First-principles data

According to PBE0, Zr8Hf7CrO32 [No. 121] (remark: the magnetic order is undecided) has a net moment of 0.04 μB/atom.
At the r²SCAN+rVV10 level, ScZnIn2 [P4/mmm] shows a computed band gap of 0.00 eV.
At the r²SCAN level, CuCoZr4 [No. 97] shows a largest atomic moment of 0.77 μB, a magnetisation of 0.00 T, a size of the spin polarisation at Fermi level of 0.00 % and a lead of parallel spins over the best other order of -6 meV per magnetic atom.
At the r²SCAN level, Zn2SnGeN4 [Pmn21] shows a shear modulus of 85 GPa and a Young's modulus of 217 GPa.
At the r²SCAN+rVV10 level, double perovskite CuBiCs2Cl6(210) surface (remark: perhaps lowered by a distortion) shows a surface energy of 0.32 J/m2.
According to r²SCAN, Ir8Co [No. 139] has a density of 21.18 g/cm³, an energy above competing phases of 25 meV/atom, a cohesive energy of 6.83 eV/atom and a states at Fermi level of 0.93 per eV per atom.
As measured, PbSrO3 (perovskite, Pnma) has a density of 7.828 g/cm³ (from unit-cell volume). At the r²SCAN level, orthorhombic PbSrO3 [No. 62] (no spin) shows a density of 7.71 g/cm³ and a cohesive energy of 4.56 eV/atom.
According to r²SCAN, MoYN3 [No. 15] has a static permittivity that screens a point charge of 17.4.